DFT results

ordered Sb₂Te₀.₅S₂.₅ [Pmn2₁] by r2SCAN+D4 -> density 4.69 g/cm³, E_compound − E_competing phases 20 meV atom⁻¹
Li8NiPd3Si4 [P-43m] by r²SCAN -> density 4.53 g/cm³, E_compound − E_competing phases 25 meV atom⁻¹, cohesive energy of the solid 3.51 eV per atom, electronic density of states at the Fermi level N(E_F) 0.35 per eV per atom
GeSeS [Pmmn] by r2SCAN+D4 -> density 4.22 g/cm³, E_compound − E_competing phases 44 meV atom⁻¹; vs experiment: GeSeS (β): density 3.6 g/cm³ (after shock compression)
Cd4TeS3 [P3m1] by r²SCAN -> density 5.07 g/cm³, E_compound − E_competing phases 38 meV atom⁻¹, cohesive energy of the solid 2.63 eV per atom
chalcopyrite CdGeP₂ by r²SCAN -> density 4.57 g/cm³, E_compound − E_competing phases -18 meV atom⁻¹, cohesive energy of the solid 3.10 eV per atom; vs experiment: density 4.48 g/cm³ (chalcopyrite)
RbSr2BiO5 [Immm] by r²SCAN -> density 5.88 g/cm³, E_compound − E_competing phases -26 meV atom⁻¹, cohesive energy of the solid 4.43 eV per atom
CaTm12H4O11F12 [P3m1] by r²SCAN -> density 8.29 g/cm³, E_compound − E_competing phases 72 meV atom⁻¹
Be3CoS4 [I-42m] by r²SCAN -> density 2.88 g/cm³, E_compound − E_competing phases 36 meV atom⁻¹, cohesive energy of the solid 4.50 eV per atom
SrCuPH [P4/nmm] by r2SCAN+rVV10 -> density 4.61 g/cm³, E_compound − E_competing phases 55 meV atom⁻¹, cohesive energy of the solid 3.66 eV per atom, electronic density of states at the Fermi level N(E_F) 0.38 per eV per atom
Y₂Cu₉Zn₈ [R-3m] by r²SCAN -> density 7.79 g/cm³, E_compound − E_competing phases 7 meV atom⁻¹, cohesive energy of the solid 3.14 eV per atom, electronic density of states at the Fermi level N(E_F) 0.40 per eV per atom
Os₂Ir₃Ga₂Al₇ [P-4n2] by r²SCAN -> density 10.48 g/cm³, E_compound − E_competing phases 84 meV atom⁻¹, cohesive energy of the solid 5.54 eV per atom, electronic density of states at the Fermi level N(E_F) 0.03 per eV per atom
W₃BS₈ [Pmc2₁] by r2SCAN+rVV10 -> density 5.29 g/cm³, E_compound − E_competing phases 26 meV atom⁻¹, cohesive energy of the solid 5.45 eV per atom
Fe₂CoBe [F-43m] by r²SCAN -> density 7.16 g/cm³, E_compound − E_competing phases 177 meV atom⁻¹, cohesive energy of the solid 4.49 eV per atom, electronic density of states at the Fermi level N(E_F) 0.75 per eV per atom
Li₂In₃Ge₃ [P3m1] by r²SCAN -> density 5.20 g/cm³, cohesive energy of the solid 2.96 eV per atom, electronic density of states at the Fermi level N(E_F) 0.253 per eV per atom
Ag₂Cd₂GaAlTe₃Se₃ [P1] by r²SCAN -> density 5.53 g/cm³, E_compound − E_competing phases 43 meV atom⁻¹, cohesive energy of the solid 2.94 eV per atom
CaNpO₄ [Cmmm] by r2SCAN+U -> density 6.48 g/cm³, E_compound − E_competing phases 25 meV atom⁻¹
BaSrMg₃F₁₀ [P2₁/c] by r²SCAN -> density 4.25 g/cm³, cohesive energy of the solid 5.16 eV per atom
AlTi₂O₄ [Fd-3m] by PBEsol -> density 4.40 g/cm³, E_compound − E_competing phases 96 meV atom⁻¹, electronic density of states at the Fermi level N(E_F) 0.47 per eV per atom
Pb₂ScNbO₆ [Pa-3] by r²SCAN -> density 7.89 g/cm³, E_compound − E_competing phases 36 meV atom⁻¹, cohesive energy of the solid 5.81 eV per atom
Ba₂AuInO₄ [P4/mmm] by r²SCAN -> density 7.31 g/cm³, E_compound − E_competing phases -9 meV atom⁻¹, cohesive energy of the solid 4.74 eV per atom
LaCu₂Al₃ [P6/mmm] by r²SCAN -> density 5.45 g/cm³, E_compound − E_competing phases -13 meV atom⁻¹, cohesive energy of the solid 4.23 eV per atom, electronic density of states at the Fermi level N(E_F) 0.30 per eV per atom
SrCaSnSiO₄I₂ [P-1] by r²SCAN -> density 4.21 g/cm³, E_compound − E_competing phases 30 meV atom⁻¹, cohesive energy of the solid 5.04 eV per atom
Ba₂NiTiO₅ [P4/mmm] by r2SCAN+rVV10 -> density 6.37 g/cm³, E_compound − E_competing phases 46 meV atom⁻¹, cohesive energy of the solid 6.00 eV per atom
GeRuSe [Pmn2₁] by r2SCAN+rVV10 -> density 8.15 g/cm³, E_compound − E_competing phases 36 meV atom⁻¹, cohesive energy of the solid 4.87 eV per atom